Simulation summary

According to r2SCAN+rVV10, scandium hafnium selenide (ScHfSe4) (P2/m) has a formation energy of -1.49 eV/atom.

At the r2SCAN+rVV10 level, vacancy-ordered double perovskite cesium hexaiodozirconate shows a formation energy of -1.47 eV/atom.

According to r²SCAN, the La-Y-Os-Al compound La2Y4Os9Al3 (R-3m) has a formation energy of -0.32 eV/atom.

At the r2SCAN+rVV10 level, KScSi2O5(OH)2 (P2_1) shows a formation energy of -2.66 eV/atom.

At the r²SCAN level, ZrNi9Si4 (I4/mcm) shows a formation energy of -0.51 eV/atom.

According to r2SCAN+rVV10, WMoCl4F2 (Cm) has a formation energy of -1.53 eV/atom.

At the r2SCAN+rVV10 level, sodium lithium fluoride (NaLi2F6) (C2/m) shows a formation energy of -2.08 eV/atom.

According to GGA-PBE, the Ca-Mg compound Ca3Mg (Pm-3m) has a formation energy of -0.01 eV/atom.

At the r²SCAN level, the Hf-Os-Ga compound Hf3Os5Ga2 (R-3m) shows a formation energy of -0.43 eV/atom.

At the r²SCAN level, Na2Ni2O4I (P-1) shows a formation energy of -1.26 eV/atom.

According to r²SCAN, the Mg-Ru-Sn compound Mg2Ru5Sn3 (P6_3/mmc) has a formation energy of -0.03 eV/atom.

At the r2SCAN+U level, rubidium silver cerium fluoride (Rb2AgCeF6) (Fm-3m) shows a formation energy of -3.12 eV/atom.